K$_3$HgBr$_5$ in I4/mcm | r2SCAN+rVV10 | Bader partial charge averaged over K sites: 0.86 e | Bader partial charge averaged over Hg sites: 0.67 e | Bader partial charge averaged over Br sites: -0.65 e
La2Mn3RhP4 in P-4m2 | DFT-r2SCAN | Bader partial charge averaged over La sites: 1.55 e | Bader partial charge averaged over Mn sites: 0.78 e | Bader partial charge averaged over Rh sites: -0.45 e | Bader partial charge averaged over P sites: -1.25 e
paranatrolite (Na$_2$Al$_2$Si$_3$O$_{10}$·3H$_2$O) | DFT-r2SCAN | Bader partial charge averaged over Na sites: 0.90 e | Bader partial charge averaged over Al sites: 2.58 e | Bader partial charge averaged over H sites: 0.61 e | Bader partial charge averaged over Si sites: 3.34 e | Bader partial charge averaged over O sites: -1.59 e
rock-salt YbS in Fm-3m | DFT-r2SCAN | Bader partial charge averaged over Yb sites: 1.53 e | Bader partial charge averaged over S sites: -1.53 e
YAsO$_3$ in R$\bar{3}$ | r2SCAN+rVV10 | Bader partial charge averaged over Y sites: 2.26 e | Bader partial charge averaged over As sites: 1.77 e | Bader partial charge averaged over O sites: -1.34 e
MnRuAl$_2$ in P4/mmm | DFT-r2SCAN | Bader partial charge averaged over Mn sites: -0.38 e | Bader partial charge averaged over Ru sites: -2.67 e | Bader partial charge averaged over Al sites: 1.52 e
Sr$_4$Co$_3$C$_5$ in P$\bar{1}$ | DFT-r2SCAN | Bader partial charge averaged over Sr sites: 1.40 e | Bader partial charge averaged over Co sites: -0.13 e | Bader partial charge averaged over C sites: -1.04 e
In3Sb in Pmmm | r2SCAN+rVV10 | Bader partial charge averaged over In sites: 0.15 e | Bader partial charge averaged over Sb sites: -0.45 e
CoSbP in Pbca | DFT-r2SCAN | Bader partial charge averaged over Co sites: -0.01 e | Bader partial charge averaged over Sb sites: 0.38 e | Bader partial charge averaged over P sites: -0.38 e
CuMnIrO$_6$ in P$\bar{1}$ | r2SCAN+U | Bader partial charge averaged over Cu sites: 1.33 e | Bader partial charge averaged over Mn sites: 2.01 e | Bader partial charge averaged over Ir sites: 2.25 e | Bader partial charge averaged over O sites: -0.93 e
Mg$_5$Rh$_4$Zn in P4/mmm | DFT-r2SCAN | Bader partial charge averaged over Mg sites: 1.58 e | Bader partial charge averaged over Rh sites: -1.70 e | Bader partial charge averaged over Zn sites: -1.09 e
Ru3Be17 in Im-3 | DFT-r2SCAN | Bader partial charge averaged over Ru sites: -6.32 e
Pd2Pt3Ge2 in C2/m | DFT-r2SCAN | Bader partial charge averaged over Pd sites: -0.03 e | Bader partial charge averaged over Pt sites: -0.43 e | Bader partial charge averaged over Ge sites: 0.67 e
La$_5$Cu$_2$Bi in I4/mcm | DFT-r2SCAN | Bader partial charge averaged over La sites: 0.95 e | Bader partial charge averaged over Cu sites: -1.51 e | Bader partial charge averaged over Bi sites: -1.75 e
CaPd$_3$Sn in Cmcm | DFT-r2SCAN | Bader partial charge averaged over Ca sites: 1.41 e | Bader partial charge averaged over Pd sites: -0.61 e | Bader partial charge averaged over Sn sites: 0.42 e
SrCa$_2$Mg$_2$In$_2$ in R$\bar{3}$m | DFT-r2SCAN | Bader partial charge averaged over Sr sites: 1.33 e | Bader partial charge averaged over Ca sites: 1.26 e | Bader partial charge averaged over Mg sites: 1.10 e | Bader partial charge averaged over In sites: -3.02 e